Computed values

AlGaP<sub>2</sub>Te<sub>4</sub>Se<sub>4</sub> (space group P1), +1% uniaxial deformation along [100] | r²SCAN | mean electron mass: 0.63 electron masses
CdGeTeO<sub>6</sub> (space group P-31c) | GGA-PBEsol | mean electron mass: 0.25 electron masses
Sn<sub>2</sub>TiO<sub>4</sub> (space group P4<sub>2</sub>/mbc), +3% uniaxial deformation along [110] | mBEEF | mean electron mass: 1.25 electron masses
Mg<sub>3</sub>Hg<sub>2</sub>S<sub>4</sub>Te (space group Imm2) | r²SCAN | mean electron mass: 0.17 electron masses